{"formula": "inward diffusion of H at the Al-terminated γ-TiAl(110) surface", "case": "indices of the four-atom cell, 1.5 H atoms/nm², from its most stable site on the surface to that up to 2.15 Å deep", "xc": "rev-vdW-DF2", "remark": "not checked against measurements", "overall energy barrier without zero-point correction [eV]": 0.94, "ZPE(TS) − ZPE(IS) [eV]": 0.02, "pre-exponential factor at 300 °C [s⁻¹]": 8.7e+12}
{"formula": "hydroxylated monoclinic HfO2(001), with 7.6 bridging OH per nm²", "case": "etch step *Hf + *OH + HF(g) → *Hf-F + H2O(g) (HF turning OH into H2O), 1.06 nm² cell", "xc": "r²SCAN+rVV10", "remark": "not checked against measurements; a better way to the gas may need less; the barrier may be largely the molecule's release from another site", "largest cumulative energy rise from any state to a later one on the reaction and desorption pathway [eV]": 0.67}
{"formula": "Ir(111) + 8.8 O nm⁻² (terrace)", "case": "etch step *IrO + *O → IrO2(g) (the Ir is an adatom, and takes O from the terrace), 1.02 nm² cell", "xc": "r²SCAN+rVV10", "remark": "not checked against measurements; a higher saddle may lie on the way; a structure isn't fully relaxed; the open-shell product is less sure", "largest cumulative energy rise from any state to a later one on the reaction and desorption pathway [eV]": 3.56}
{"formula": "H-terminated Si0.5Ge0.5(100)-(2×1) surface with one H per dimer atom", "case": "etch step (*Si)SiH3 + H(g) → *Si• + SiH4(g) (H• breaking the last Si-Si back bond; once the site has reacted with 2 H2), at a site where one Si atom starts bonded to H at 1.49, H at 1.49, H at 1.49, Si at 2.35 Å, 1.22 nm² cell", "xc": "rev-vdW-DF2//r²SCAN+rVV10", "remark": "r2SCAN+rVV10 missed its lab check on barriers; no saddle was found; one random arrangement of the alloy; semilocal DFT tends to lower or remove radicals' barriers", "largest cumulative energy rise from any state to a later one on the reaction and desorption pathway [eV]": 0.25}